Calculated properties

rev-vdW-DF2 predicts that aniline adsorbed on clean ZrN(100) (coverage 0.73 per nm², intact) has a shortest adsorbate–surface N–Zr distance of 2.51 Å.
HSE06 gives Ru on Zn's site in wurtzite ZnO (space group P63mc) (charge 0, spin 2, about Cs symmetry, nucleus: Zn with 4 O at 1.96 to 1.98 Å, 3.13 Å from the atom with the most spin, mean of 2 alike) a ⁶⁷Zn electric quadrupole coupling e²qQ/h of 6.36 MHz, a η_Q of 0.59, a net spin within the atom's Voronoi cell of 0.005 electrons, a s contribution to the site's PAW-sphere spin magnetisation of -0.001 electrons and an integrated d spin density inside the atomic PAW sphere of 0.004 electrons.
ωB97M-V/SMD//B3LYP-D4 predicts that the aqueous cleavage of the Ta-O bond of TaO(OH)2-OTaO(OH)2 (a cluster model of Ta2O5) by HF (6 further explicit waters, etchant at 1 mol/L, a path on which the metal first binds the new group) (remark: this method missed its lab check; includes the metal's uptake of water; the metal may hold too few waters; forms with a further bridge, which can be much lower, were left out) has an E_el(product complex) − E_el(separated reactants) of -184.5 kJ/mol.
TASK predicts that an O vacancy near the interface of orthorhombic HfO2(100) on amorphous Al2O3 (1.3 Å into the amorphous Al2O3 from interface 1, at a site bonded to 3 Al) (remark: one site in one model; includes a wider rearrangement of the stack; not converged with the cell's size; a lower structure may be missing; the same calculation in HSE06 missed its lab check) has a defect effective U parameter centered on charge state +1 of -1.03 eV.
RPBE on r²SCAN geometries gives amorphous W₃₆Si₁₄N₅₀ with one W atom replaced by Hf (mean over sites) (remark: not checked against measurements; a learned potential made the glass; sites were chosen for an easy hop of the host's atom) an energy barrier for hopping into an adjacent W vacancy of 1.29 eV.
r²SCAN on HSE06 geometries gives Sc on Si's site next to Sc on Si's site in 4H-SiC (space group P63mc) (4H polytype, charge -1, spin 1/2, on the quasi-cubic site of Si and the quasi-cubic site of Si, about C1 symmetry, nucleus: Sc with 4 C at 2.09 to 2.13 Å, part of the defect, 2.12 Å from the atom with the most spin) (remark: not checked against measurements; the sign means little, as η is near 1) a C_Q(⁴⁵Sc) of -11.8 MHz.
r2SCAN predicts that Te-site-doped CdTe (F-43m) with 9.0×10²⁰ I atoms per cm³ (6.25% of that sublattice) (periodic array of neutral dopants, at the undoped r2SCAN+rVV10 lattice, site symmetry -43m) (remark: not checked against measurements) has a ⟨d_NN⟩ around I of 3.038 Å, a deviation of the iodine position from the ideal site of 0.00 Å and an average first-nearest-neighbor (1NN) distance at the host site prior to substitution of 2.822 Å.
RPBE on rescaled r²SCAN geometries gives H trapped at a vacancy of Hf in HfB2 (space group P6/mmm) (remark: not checked against measurements) a common logarithm of the vacancy content per matrix atom that puts half of the H in H–vacancy complexes at 100 °C of -18.0, a common logarithm of the vacancy content per matrix atom that puts half of the H in H–vacancy complexes at 400 °C of -10.4 and a common logarithm of the vacancy content per matrix atom that puts half of the H in H–vacancy complexes at 800 °C of -6.9.
HSE06 ΔSCF on r²SCAN+rVV10 geometries predicts that a surface Al atom (bonded to 3 O, and to N of the adsorbate; 0.4 Å above the adsorbate-free surface's top heavy atom; Al-O 1.73 to 1.75 Å, Al-adsorbate N 1.94 Å) beside intact adsorbed Ta(NMe2)5 on bare α-Al2O3(0001) (coverage 0.73 per nm²) (remark: its lab check passed, but had no case like this; partly dissociated, with a bond stretched by over 18%; at best metastable, as a reacted form is lower) has an Al 2p3/2 binding energy shift relative to the substrate peak of -1.01 eV.
r2SCAN gives the 12 O atoms (those within 4 Å of the defect) at an O vacancy (charge +2; the missing O was bonded to 2 In and 1 Ga; nearest metals Ga at 2.1 Å, In at 2.2 Å, In at 2.3 Å, In at 3.2 Å and Zn at 3.3 Å) in amorphous mixed oxide of indium, gallium and zinc in the atomic proportions 3:1:1 (remark: not checked against measurements; a learned potential made the glass; includes a lasting rearrangement of the glass; without the cell's charged background, about 0.2 eV higher per unit of positive charge) a mean initial-state ΔE_B(O 1s) relative to the same atoms with no defect of 0.05 eV.
PBEsol ΔSCF on r²SCAN+rVV10 geometries gives an F atom (bonded to H, and to W of the surface) of intact adsorbed HF on W(110) (clean surface) (coverage 0.88 per nm²) (remark: its lab check passed, but had no case like this; at best metastable, as a reacted form is lower) a F 1s core-level binding energy (CLBE, Fermi-level reference, aligned to one measured peak) of 686.18 eV.
rev-vdW-DF2 predicts that the reaction Ni(CH2CHCH2)(Cp)* → Ni(CH2CHCH)(Cp)* + H* on Ni-terminated δ-Ni2Si(100) (axes b < a < c) precovered with 1.9 CH2CHCH2 per nm² (1.05 nm² cell) (remark: this method missed its lab check on clean surfaces' barriers; the layer rearranges into a higher form than its reference, and a lower one may exist; it binds differently on the clean surface) has a transition-state destabilisation relative to the clean surface, both energies referenced to the gas (positive = less stable) of 1.51 eV.
HISS gives the (Ge(Al)–Va(N)) defect complex in AlN (aluminium nitride) (net spin 0 μB at charge +2 and 1 μB at charge +1) (remark: from an extrapolated curve; such barriers missed their lab check, and real ones can be far lower) a classical electron capture barrier at charge +2 from the configuration coordinate diagram of 1.09 eV.
r²SCAN with semicore states gives an O atom (bonded to 3 Ga at 1.90 to 1.94 Å) in amorphous In-Ga-Zn oxide (In:Ga:Zn = 2:3:1) (defect-free, quenched sample 8) (remark: such values missed their lab check; a learned potential made the glass) a ¹⁷O C_Q of 4.84 MHz.
ωB97M-V//ωB97X-D3(BJ) gives the gas-phase dissociation PdCl2(tmeda)⁻ → PdCl2⁻ + tmeda (tmeda: tetramethylethylenediamine) (remark: not checked against measurements) an E_diss at 0 K of 0.40 eV.
r²SCAN+rVV10 gives a short-circuited metal-insulator-metal stack (metal: Pt(111), insulator: wurtzite Al₀.₆₇Sc₀.₃₃N(0001)) (8 cation planes thick, ordered alloy with zigzag chains of the rarer cation, fcc Pt strained to fit the film, abrupt single-domain model, with W in place of the metal of the electrode's first plane at its top interface, polarized toward the top interface) (remark: the same calculation in HSE06 missed its lab check; an electrode reconstructed) an E_C − E_F at the interface that the polarisation points away from of 1.81 eV, an n-type SBH (polarization into the interface) of 1.54 eV, a depth of the valence-band maximum below the electrode Fermi level (P away from the interface) of 1.43 eV and a Schottky barrier for holes Φ_Bp (P toward the contact) of 1.70 eV.
r²SCAN on rescaled PBEsol geometries predicts that a freestanding 0.69 nm thick membrane with (100) surface orientation, made of Ni (nickel) (space group Fm3̄m, cubic) (4 atomic layers) has a largest local magnetic moment on any atom of 0.81 Bohr magnetons, a minimum local magnetic moment (negative if antiparallel to the largest) of 0.75 Bohr magnetons and a signed sum of atomic magnetic moments in the 4-atom cell of 3.12 Bohr magnetons.
harmonic transition-state theory on r²SCAN+rVV10//rev-vdW-DF2 predicts that the reaction SiHCl₃* → SiCl₃* + H* on Si-terminated MnP-type RhSi(011) (axes b < a < c) precovered with 20.2 Rh per nm² (1.58 nm² cell) (remark: the same calculation in rev-vdW-DF2 missed its lab check on clean surfaces' barriers; the path may rise further; only an estimate, as no saddle converged; may be too fast, as any rise to the separated fragments isn't counted; further bonds break past the saddle) has a log10 of the fraction of gas-phase collisions with the surface that lead to reaction at 300 °C of 0.0.
PBEsol gives vacancy-mediated Zr diffusion on the Ge sublattice in rutile germanium oxide (space group P4₂/mnm, tetragonal) (path: the lowest for long-range travel along one line, charge -4) (remark: a rival form or path lies close; not checked against measurements) a lowest eigenvalue of the saddle-point elastic dipole tensor relative to the orientation-averaged ground state (positive for lattice expansion) of -10.7 eV, a ΔP_2 (ΔP_1 ≤ ΔP_2 ≤ ΔP_3), principal values of the saddle-point elastic dipole minus the orientation-averaged ground-state dipole, positive = expansive of -2.5 eV and a maximum eigenvalue of the elastic dipole difference P_saddle − ⟨P_gs⟩, with ⟨ ⟩ the average over orientations (positive = expansive) of 22.1 eV.
PBEsol ΔSCF on r²SCAN geometries gives the (Ge(Y)–Si(Y)) defect complex in cubic yttrium(III) oxide (space group Ia3̄, cubic) (charge -2, on the Y site with 6 O at 2.25 to 2.33 Å, atom: Si with 3 O at 1.65 to 1.70 Å and 1 Ge at 2.58 Å, part of the defect) (remark: such values missed their lab check; the frozen core may make Si's shifts 10 to 20% too large) a Si 2p core-level binding energy shift relative to substitutional Si on the Y site in charge state +1 of -1.69 eV.
r²SCAN ΔSCF predicts that the (Y(Zr)–Hᵢ) defect complex in ZrSiO₄ (zirconium(IV) silicate) (space group I4₁/amd, tetragonal) (charge 0, atom: O with 1 Si at 1.61 Å, 1 Y at 2.20 Å and 1 Zr at 2.20 Å, 2.2 Å from the defect) (remark: such values missed their lab check) has an O 1s core-electron binding energy shift (ΔCEBE) relative to the pristine lattice of -0.33 eV, an O 1s initial-state CLS vs. defect-free bulk of -0.46 eV and a screening contribution to the O 1s binding-energy shift with respect to the pristine crystal of 0.13 eV.
rev-vdW-DF2 predicts that the dissociation of adsorbed CHC into adsorbed C2 and H on Ir(100) has a C-H bond length in the transition state (breaking bond) of 1.58 Å, an absolute value of the transition-state imaginary frequency, frozen slab of 873 cm⁻¹, a total net Bader charge of the adsorbed species in the TS geometry of -0.54 e and a change in forward activation energy on including zero-point energy of -0.13 eV.
harmonic transition-state theory on r²SCAN+rVV10//rev-vdW-DF2 gives the reaction MoCl4* + Al* → MoCl3* + AlCl* on Mo(110) precovered with 14.3 Al per nm² (1.12 nm² cell) (remark: the same calculation in rev-vdW-DF2 missed its lab check on clean surfaces' barriers; it may split as it lands; the barrier may be too low, as DFT didn't follow the whole path; may be too fast, as any rise to the separated fragments isn't counted) a log10 k_fwd (s⁻¹ per site, unit coverages) at 200 °C of 4.9, a log10 k_fwd (s⁻¹ per site, unit coverages) at 300 °C of 6.4 and a log10 k_fwd (s⁻¹ per site, unit coverages) at 400 °C of 7.4.
r2SCAN predicts that interstitial Ir in a-C:H (36 at.% H) (charge -1, mean over cells' lowest sites) (remark: the glass is a bond-switching model; charge or spin leaves the guest in some cells) has a QTAIM charge of Ir of 0.41 e and a total magnetization of 0.0 Bohr magnetons.